Computed values

Formula & System & Functional & Remark & Participation of the named motion in the band [%] \\
\hline
hydroxylated α-cristobalite SiO$_{2}$(101) (single silanols, 4.9 OH/nm²) & band of the antisymmetric Mo-C stretch of C bonded to Mo and O (mixed with the skeletal bend at C bonded to Mo and O; skeletal bend at Mo bonded to five C and O; 3 modes per cell) at the reacting site after the step Mo(CO)6 → Mo(CO)5* + CO, 1.6 nm² supercell & r2SCAN+rVV10 & the product may have lower forms; less sure, as it couples to atoms that were held & 46 \\